Calculated properties

| crystal | space group | case | method | result |
|---|---|---|---|---|
| Pd2PtCu | Cmmm | - | r²SCAN | enthalpy of formation -0.10 eV/atom |
| MgCoGa | Imma | (031) surface | GGA-PBEsol | specific surface energy 1.45 J/m2 |
| ordered CuIn0.5Al0.5Se1.5S0.5(01-1) surface | P1 | - | r²SCAN | specific surface energy 0.45 J/m2 |
| TiCrMn(010) surface | Amm2 | - | r²SCAN | specific surface energy 2.14 J/m2 |